DFT results

isolated Al adatom on V(110) by transition-state theory on RPBE with PBEsol's prefactor (remark: the same calculation in r2SCAN+rVV10 missed its lab check on barriers; the slab's magnetism may be an artefact) => jump rate per path along the easiest diffusion direction at 25 °C 8.9e+10 s⁻¹
single Os adatom on bare Ti-terminated TiN(111) by transition-state theory on r2SCAN+rVV10 with rev-vdW-DF2's prefactor (remark: this method missed its lab check on barriers; the program warned about an electronic state; the slab's magnetism may be an artefact) => jump rate per path along the easiest diffusion direction at 25 °C 960000 s⁻¹, jump rate per path along the easiest diffusion direction at 100 °C 1.7e+07 s⁻¹, jump rate per path along the easiest diffusion direction at 250 °C 4.7e+08 s⁻¹, jump rate per path along the easiest diffusion direction at 400 °C 2.9e+09 s⁻¹